Simulation summary

DFT (r2SCAN) predicts that rutile GeO2 (P42/mnm) has a m$_e$* of 0.27 m_e.